Computed values

GaAl<sub>2</sub>P<sub>2</sub>Sb (I-4m2, No. 119)
functional: GGA-PBEsol
calculated band-gap energy: 0.92 eV

BaSrTa<sub>2</sub>O<sub>6</sub> (P4/mmm, No. 123), applied [001]–[110] shear of +2.4%
functional: r²SCAN+rVV10
calculated band-gap energy: 0.00 eV

CsAuMgTe<sub>2</sub> (Cmme, No. 67), +3% biaxial strain parallel to (010)
functional: RS-DDH
calculated band-gap energy: 3.21 eV

Hf<sub>2</sub>ZrTiS<sub>4</sub>Se<sub>4</sub> (C2/m, No. 12)
functional: MS1
calculated band-gap energy: 0.51 eV